Formula  Symmetry  System  Functional  Remark  Result
L21 AlCo2Mn  -  Rh at the Co position, 1 of 16 replaced  DFT (PBEsol)  -  substitution energy -0.38 eV
N4Ta2TiW  #156  Sb at the Ta position (site 2 of 2), 25% Sb doping  r2SCAN meta-GGA  -  electronic DOS in a window of about ±0.4 eV centered on the Fermi energy 0.277 states/eV per atom
Al6Co2Ni3Pt  -  (100)-cut slab, film thickness ca. 12 Å, Miller indices {102} referred to the underlying tetragonal lattice  DFT (PBEsol)  -  cell length a 2.912 angstrom; lattice parameter b 8.141 angstrom; mean nearest-neighbour distance 2.450 angstrom; z_max − z_min of the atomic positions 10.60 angstrom
BiGaO3  #148  S at the O position, 1 of 24 replaced  r2SCAN meta-GGA  -  substitution energy 2.22 eV
TiRh4Al5  P4/mmm  neutral Al vacancy (site 2 of 3), 40-atom cell, from the pure elements  r2SCAN+SOC  doubtful: it includes the strain energy of another functional's geometry  formation energy E_f 2.66 eV
YZr2Pt9  P4/mmm  neutral Pt vacancy (site 1 of 4), 24-atom cell  vdW-DF2  doubtful: the result may owe much to the strain of another method's geometry  electronic DOS in a window of about ±0.4 eV centered on the Fermi energy 0.341 states/eV per atom
Al4CuNi5(1 1 0) slab  #123  8.1 Å thick  MACE-MPA-0 (machine-learned potential)  -  specific surface energy 1.61 J/m2
Al4BaO7  #176  -  r2SCAN meta-GGA  -  Voigt–Reuss–Hill shear modulus 94.21 GPa; VRH Young's modulus 237.9 GPa; C11 295.4 GPa; C12 127.5 GPa; C13 78.20 GPa; C33 344.0 GPa
HfRaS3  #38  neutral interstitial S, supercell of 30 atoms  DFT (PBEsol)  -  largest host-atom relaxation distance 0.488 angstrom
LaRuIn  P-62m  (10-10) surface, 12.9 Å film  r2SCAN+SOC  -  work function 2.64 eV
Bi2Ca3Sb(10-10) slab  #193  21.5 Å thick  SCAN+rVV10  doubtful  work function 3.91 eV
BaGaLiP2(1 0 0) slab  #12  21.6 Å thick  HSE06 hybrid DFT  -  ionisation energy 3.65 eV